Crystal	Case	Functional	Remark	Strain energy relative to the stress-free cell [meV per formula unit]	Mean in-plane stress (positive if tensile) [GPa]	Strain imposed on the film's plane through the basal lattice constant (positive if tensile) [%]	Strain imposed on the film's plane through lattice constant c (positive if tensile) [%]
Si-doped rutile TiO₂ (1 Si replacing Ti in 8 formula units)	film of Cm symmetry, (110) orientation, epitaxially clamped to IrO₂	r2SCAN+rVV10	not checked against measurements; for one orientation of the dopants	201.3	11.1	-1.44	8.20